DFT results

derived from diffusion Monte Carlo on cohesion (with LDA's fixed nodes) and from the RPA on formation and cohesion (on r2SCAN's orbitals) gives B3 C3 Li2 Na1 (#62) a shortfall of the RPA's cohesive energy of 0.31 eV per atom.